compound, space group, system, functional, remark, result
amorphous Ga-Zn oxide (Ga:Zn = 2:1), -, "Ga atom (neighbours O at 1.80, 1.86 and 1.92 Å; H at 1.65 Å; nearest metal Zn at 3.06 Å; 1.65 Å from the defect) at an O vacancy holding one H (charge +1; as H on metal; the missing O was bonded to 2 Ga and 1 Zn; nearest metals Zn at 1.9 Å, Ga at 2.0 Å, Ga at 2.5 Å, Ga at 3.1 Å and Ga at 3.2 Å)", r2SCAN ΔSCF, "not checked against measurements; a learned potential made the glass; without the cell's charged background, about 0.2 eV higher per unit of positive charge", "E_B(Ga 2p) − ⟨E_B(Ga 2p, defect-free film)⟩ 0.40 eV"
Al2O3-covered GaN(0001), -, Ga atom (bonded to 1 O at 1.93 Å and 3 N at 1.93 to 1.95 Å; bonded to the added O; 1.6 Å into the GaN from the interface at the N face (000-1) of GaN) at an N dangling bond (backed by three Ga) with O in place of the N (charge 0; 1.2 Å into the GaN from the interface at the N face (000-1) of GaN) in a stack, r2SCAN ΔSCF on HSE06 geometries, atoms' shifts narrowly missed their lab check; one small model of the interface; the glass has partly ordered, "E_B(Ga 2p, with defect) − E_B(Ga 2p, same atom without defect) 0.17 eV"
a-InGaZnO (In:Ga:Zn = 3:2:1), -, "Ga atom (neighbours O at 1.85, 1.91, 2.04 and 2.09 Å; H at 1.62 Å; nearest metal In at 3.07 Å; 1.62 Å from the defect) at an O vacancy holding one H (charge -1; as H on metal; the missing O was bonded to 2 In and 1 Ga; nearest metals Ga at 1.9 Å, In at 2.3 Å, In at 2.3 Å, In at 3.3 Å and In at 3.5 Å)", HSE06 ΔSCF on r2SCAN geometries, "not checked against measurements; a learned potential made the glass; it may ionize in a larger cell; metals trap two of the electrons, and in HSE06 such forms are almost never as stable as charge +1; without the cell's charged background, about 0.2 eV higher per unit of positive charge", "E_B(Ga 2p) − ⟨E_B(Ga 2p, defect-free film)⟩ -0.26 eV"
a-InGaZnO (In:Ga:Zn = 1:3:2), -, "Ga atom (neighbours O at 1.83, 1.83 and 1.94 Å; H at 1.55 Å; nearest metal Zn at 2.78 Å; 1.55 Å from the defect) at interstitial H (charge -1; as H on metal; nearest metals Ga at 1.6 Å, Zn at 2.3 Å, Zn at 2.4 Å, Ga at 2.7 Å and Zn at 3.1 Å)", r2SCAN ΔSCF, "not checked against measurements; a learned potential made the glass; usually not the lowest form at this charge; without the cell's charged background, about 0.2 eV higher per unit of positive charge", "E_B(Ga 2p) − ⟨E_B(Ga 2p, defect-free film)⟩ -0.15 eV"
amorphous ternary oxide containing indium and gallium in a mole ratio of 3 to 1, -, "Ga atom (neighbours O at 1.90, 1.98, 1.99, 2.03, 2.05 and 2.11 Å; nearest metal In at 3.04 Å; 2.22 Å from the defect) at interstitial H (charge +1; as a hydroxyl; nearest metals Ga at 2.2 Å, In at 2.6 Å, In at 3.0 Å, Ga at 3.1 Å and In at 3.2 Å)", LAK ΔSCF on r2SCAN geometries, "not checked against measurements; a learned potential made the glass; without the cell's charged background, about 0.2 eV higher per unit of positive charge", "E_B(Ga 2p) − ⟨E_B(Ga 2p, defect-free film)⟩ 0.15 eV"
GaN (gallium nitride), -, "S-Sc pair (S_{N}–Sc_{Ga}), charge +1, atom: Ga with 3 N at 1.91 to 1.92 Å and 1 S at 2.25 Å, 2.3 Å from the defect", r2SCAN ΔSCF, "such values missed their lab check, which had only other elements", Ga 2p core-level shift relative to the perfect crystal 0.67 eV; initial-state contribution to the Ga 2p core-level shift relative to the perfect crystal 0.79 eV; core-hole screening component of the gallium 2p XPS chemical shift vs. the defect-free crystal -0.12 eV
zinc-blende GaP, F-43m, "Nb on Ga's site, charge +2, atom: Ga with 4 P at 2.35 to 2.43 Å, 3.9 Å from the defect", HSE06 ΔSCF on r2SCAN geometries, "such values missed their lab check, which had only other elements; one k-point can split like atoms by about 0.3 eV", Ga 2p core-level shift relative to the perfect crystal 0.64 eV
amorphous In-Ga-Zn oxide (In:Ga:Zn = 2:3:1), -, "Ga atom (neighbours O at 1.91, 1.92 and 2.04 Å; H at 1.53 Å; nearest metal Ga at 3.15 Å; 1.53 Å from the defect) at an O vacancy with one H 2.5 Å away (charge -1; as H on metal; the missing O was bonded to 2 Ga and 1 Zn; the metals nearest to the vacant site are Ga at 1.4 Å, Zn at 1.6 Å, Ga at 2.9 Å, Ga at 3.4 Å and Zn at 3.4 Å)", LAK ΔSCF on r2SCAN geometries, "not checked against measurements; a learned potential made the glass; metals trap two of the electrons, and in HSE06 such forms are almost never as stable as charge +1; without the cell's charged background, about 0.2 eV higher per unit of positive charge", "E_B(Ga 2p) − ⟨E_B(Ga 2p, defect-free film)⟩ 0.26 eV"